Calculated properties

A neutral Al-on-Zn antisite in Mg6ZnAl (P-6m2) (48-atom cell, from the pure elements) was studied in DFT (r2SCAN), where its formation enthalpy equals 0.19 eV.